First-principles data

We ran DFT-LDA on rhombohedral Ga5In2P7 (R3m, #160) (remark: doubtful: it includes the strain energy of another functional's geometry) and found that its formation energy is -0.3 eV/atom.
In the lab, RhPSe (P213) shows a = 5.795 Å (pyrite type, 298 K, ordered) and a density of 7.26 g/cm³ (pyrite type, 298 K, ordered, X-ray density). When RhPSe (P213) is calculated with r2SCAN meta-GGA, the lattice constant a is 5.825 Å, the density is 7.153 g/cm3 and the mean distance to the closest neighbouring atom is 2.326 Å.
When tetragonal AuK2NaO (P4/mmm, #123) is calculated with HSE06 hybrid DFT, the computed energy gap is 1.8 eV.
We ran DFT (PBEsol) on Zr2VIn3 (R-3m) (on the lattice of Zr2VAl3) and found that its electronic density of states near the Fermi level (within about 0.2 eV) is 0.796 states/eV per atom, its electron spin polarization in an energy window around E_F is -3.24 % and its highest spin magnetic moment among all atomic sites is 0.583 μB.